Simulation summary

* hexagonal palladium monotelluride: Ziman's formula (on r²SCAN's electron-phonon coupling, with PBEsol's spin-orbit correction) (1/ρ)(dρ/dT) of the phonon-limited resistivity at room temperature in r2SCAN with any SOC correction 0.343 % per K
* Pt₆AsTe₃ (R3m), spin-orbit: if heavy: Ziman's formula (on r²SCAN's electron-phonon coupling, with PBEsol's spin-orbit correction) (1/ρ)(dρ/dT) of the phonon-limited resistivity at room temperature in r2SCAN with any SOC correction 0.347 % per K
* Ti2SnC MAX phase (P63/mmc), spin-orbit: if heavy: Ziman's formula (on r²SCAN's electron-phonon coupling, with PBEsol's spin-orbit correction) (1/ρ)(dρ/dT) of the phonon-limited resistivity at room temperature in r2SCAN with any SOC correction 0.419 % per K
* Cu3Au-type Cu₃Pt, spin-orbit: if heavy: Ziman's formula (on r²SCAN's electron-phonon coupling, with PBEsol's spin-orbit correction) (1/ρ)(dρ/dT) of the phonon-limited resistivity at room temperature in r2SCAN with any SOC correction 0.359 % per K
* Mg3Ta4ReAu4 (P4/mmm), spin-orbit: if heavy: Ziman's formula (on r²SCAN's electron-phonon coupling, with PBEsol's spin-orbit correction) (1/ρ)(dρ/dT) of the phonon-limited resistivity at room temperature in r2SCAN with any SOC correction 0.344 % per K
* Au₂Pd₇Sc₃ (P4/mmm), spin-orbit: if heavy: Ziman's formula (on r²SCAN's electron-phonon coupling, with PBEsol's spin-orbit correction) (1/ρ)(dρ/dT) of the phonon-limited resistivity at room temperature in r2SCAN with any SOC correction 0.366 % per K
* ZnPt₄Si₃ (Pm), spin-orbit: if heavy: Ziman's formula (on r²SCAN's electron-phonon coupling, with PBEsol's spin-orbit correction) (1/ρ)(dρ/dT) of the phonon-limited resistivity at room temperature in r2SCAN with any SOC correction 0.354 % per K
* Mg2HfN2 (R-3m), spin-orbit: if heavy: Ziman's formula (on r²SCAN's electron-phonon coupling, with PBEsol's spin-orbit correction) (1/ρ)(dρ/dT) of the phonon-limited resistivity at room temperature in r2SCAN with any SOC correction 0.482 % per K
* Zr4Mo3Re3Tc2 (Amm2): Ziman's formula (on r²SCAN's electron-phonon coupling, with PBEsol's spin-orbit correction) (1/ρ)(dρ/dT) of the phonon-limited resistivity at room temperature in r2SCAN with any SOC correction 0.358 % per K
* PtIrSc₂ (P4/mmm), spin-orbit: if heavy: Ziman's formula (on r²SCAN's electron-phonon coupling, with PBEsol's spin-orbit correction) (1/ρ)(dρ/dT) of the phonon-limited resistivity at room temperature in r2SCAN with any SOC correction 0.345 % per K
* Hf2As3Se (P4mm), spin-orbit: if heavy: Ziman's formula (on r²SCAN's electron-phonon coupling, with PBEsol's spin-orbit correction) (1/ρ)(dρ/dT) of the phonon-limited resistivity at room temperature in r2SCAN with any SOC correction 0.361 % per K
* PtLiTe (F-43m), spin-orbit: if heavy: Ziman's formula (on r²SCAN's electron-phonon coupling, with PBEsol's spin-orbit correction) (1/ρ)(dρ/dT) of the phonon-limited resistivity at room temperature in r2SCAN with any SOC correction 0.351 % per K
* IrScSb (F-43m), spin-orbit: if heavy: Ziman's formula (on r²SCAN's electron-phonon coupling, with PBEsol's spin-orbit correction) (1/ρ)(dρ/dT) of the phonon-limited resistivity at room temperature in r2SCAN with any SOC correction 0.358 % per K
* Al₄Ir₃Os (P4/mmm): Ziman's formula (on r²SCAN's electron-phonon coupling, with PBEsol's spin-orbit correction) (1/ρ)(dρ/dT) of the phonon-limited resistivity at room temperature in r2SCAN with any SOC correction 0.393 % per K
* ordered PtTe₀.₇₅Se₀.₂₅ (R3m), spin-orbit: if heavy: Ziman's formula (on r²SCAN's electron-phonon coupling, with PBEsol's spin-orbit correction) (1/ρ)(dρ/dT) of the phonon-limited resistivity at room temperature in r2SCAN with any SOC correction 0.348 % per K
* Sn₄PtNi₂ (R-3m), spin-orbit: if heavy: Ziman's formula (on r²SCAN's electron-phonon coupling, with PBEsol's spin-orbit correction) (1/ρ)(dρ/dT) of the phonon-limited resistivity at room temperature in r2SCAN with any SOC correction 0.353 % per K